Calculated properties

compound, symmetry, case, functional, remark, result, observed
alpha-LiErO2(001), -, 5.2 Å slab, SevenNet-l3i5+D3(BJ) (machine-learned potential), -, specific surface energy 1.00 J/m², -
HgZnSSe(11-20), No. 156, 6.1 Å slab, HSE, -, calculated minimum direct band gap 2.514 eV, -
KO4Br, No. 88, "barium-on-potassium substitution (Ba_{K}), sublattice concentration 1/4", GGA-PBEsol, -, cell spin magnetic moment 0.997 Bohr magnetons; maximum site-projected spin moment 0.308 Bohr magnetons, -
ilmenite NiTiO3(0001), No. 148, 18.4 Å slab, GGA-PBEsol, -, ionisation energy 6.83 eV, -
HfTiC2, No. 166, "neutral titanium-on-hafnium antisite (Ti_{Hf}), 28-atom cell, μi = μi(pure element)", GGA-PBE, -, E_form 0.32 eV, -
WMoS4, No. 164, "bismuth-on-molybdenum substitution (Bi_{Mo}), sublattice concentration 1/8", r²SCAN, doubtful, cell spin magnetic moment 0.999 Bohr magnetons, -
h-ScN(11-20), No. 194, 5.5 Å slab, GGA-PBE, -, ionisation energy 3.22 eV, -
HfZrTi2N2, Cmmm, "(100) surface, 10.4 Å film", optB88-vdW, -, DOS near EF (about ±0.2 eV) 0.655 states/eV per atom, -
InTe, -, sheet, WC, -, ionisation energy 5.42 eV, -
In4AlP5, R3m, "(11-20) surface, 8.2 Å film", GGA-PBEsol, -, electron affinity χ 4.05 eV, -
LaSc2RuO6, R3, "Al substituting for Ru, 1 in 4", r²SCAN, -, cell spin magnetic moment 3 Bohr magnetons; maximum site-projected spin moment 0.619 Bohr magnetons, -
MgAg3(100), No. 139, 6.1 Å slab, GGA-PBEsol, -, avg. NN distance rNN 2.842 Å; film thickness (nucleus to nucleus) 4.152 Å; min. internuclear distance 2.820 Å, -
W2Mo2Se3Te5, No. 6, "bismuth-on-tellurium substitution (Bi_{Te}) (site 3 of 5), sublattice concentration 1/10", PBE+D3(BJ), -, DOS near EF (about ±0.4 eV) 0.378 states/eV per atom, -
KNa2N9, No. 12, -, GGA-PBEsol, -, calculated band gap 4.10 eV, -
SnSiO4(010), No. 65, 6.5 Å slab, r²SCAN, -, specific surface energy 1.22 J/m², -
InS, P63/mmc, "sheet, 2 layers", HSE06@PBE, -, electron affinity χ 4.45 eV, -
LiGaS2, Pmn21, "(100) surface, 17.1 Å film", MACE-MPA-0+D3(BJ) (machine-learned potential), -, specific surface energy 0.53 J/m², -
Co3NiSi8, No. 139, "neutral interstitial nickel (Ni_{i}), 24 atoms per supercell", GGA-PBE, -, maximum host-atom displacement 0.130 Å, -
VMnB4, Pmmm, -, GGA-PBE, -, lattice parameter a 2.999 Å; b-axis lattice constant 3.005 Å; c 5.159 Å, -
K4HgP2, R-3m, "neutral P vacancy, 28-atom cell, from the pure elements", PBE+D3(BJ), doubtful: it includes the strain energy of another functional's geometry, E_form 2.70 eV, -
δ′-Ti2N, -, -, GGA-PBE, -, DOS at EF 0.414 states/eV per atom, -
C, No. 166, "sheet, thickness of 4 layers", rev-vdW-DF2, -, avg. NN distance rNN 1.423 Å; distance between the outermost atomic planes 10.46 Å; average spacing between neighboring layers 3.488 Å, -
Hf2ZrS4Te2, No. 12, "sheet, thickness of 2 layers", r²SCAN, -, ionisation energy 5.78 eV, -
Ru3Ga4, No. 12, "silver-on-ruthenium substitution (Ag_{Ru}) (8-fold site), biaxial ε∥ = -0.5% on (100), 16.7% Ag", PW91, -, DOS near EF (about ±0.4 eV) 0.648 states/eV per atom, -
In4PSb2As, No. 6, -, GGA-PBE, -, excess enthalpy over a mechanical mixture of Pmm2 In4PSb3 and Pmm2 In4PAs3 4.120 meV per atom, -
Cu2GaAlO4, No. 164, "cadmium-on-gallium substitution (Cd_{Ga}), sublattice concentration 1/4", GGA-PBEsol, -, cell spin magnetic moment 1.004 Bohr magnetons; maximum site-projected spin moment 0.089 Bohr magnetons, -
B2AlP2As(11-20), No. 156, 7.0 Å slab, r2SCAN+D3(BJ), -, calculated minimum direct band gap 1.085 eV, -
Ru(0001), -, 6.4 Å slab, PBE+SOC, -, DOS near EF (about ±0.2 eV) 0.922 states/eV per atom, -
4H-ZnS(10-10), -, 16.7 Å slab, HSEsol, -, ionisation energy 6.54 eV, ZnS (phase not stated): ionisation energy 7.5 eV (photothreshold)
Ag3AsO4, No. 218, "phosphorus-on-arsenic substitution (P_{As}), sublattice concentration 1/4", PET-MAD-S 1.6 (machine-learned potential), -, substitutional energy -3.81 eV, -
H3OCl, -, sheet, GGA-PBE, -, ionisation energy 7.93 eV, -
ZnTe, No. 119, "neutral vacancy on the tellurium sublattice (V_{Te}), -1.2% biaxial strain in the (001) plane, 32-atom supercell", GGA-PBE, -, average displacement of first-nearest-neighbor atoms away from the defect site -0.093 Å; maximum host-atom displacement 1.072 Å, -